DFT results

The (11-20) surface plane of MgLa2SnO6 (#148) (5.7 Å thick) was studied in PBEsol, where its valence band maximum below the vacuum level equals 5.84 eV. The (001) surface plane of RuAl8 (#139) (7.8 Å thick) was studied in HSE06, where its workfunction equals 4.43 eV. Within PBEsol, neutral V_Ir in Ba2IrCu (#160) (28 atoms per supercell) is found to have a N(E) within ~0.4 eV of EF of 0.714 states/eV per atom. Within r²SCAN, In2Sn5 (#71) (remark: doubtful: it includes the strain energy of another functional's geometry) is found to have a formation energy per atom of 0.18 eV/atom.